Compound, Space group, System, Method, Density of states within about 0.4 eV of the Fermi level [states/eV per atom], Spin polarisation near the Fermi level [%], Net spin moment of the cell [μB], Largest spin moment on one atom [μB]
Fe14ZnGe, "Cmmm, no. 65", "V(Fe)^0 (site 6 of 6), 32-atom cell", r2SCAN meta-GGA, 0.630, -48.43, 71.27, 2.895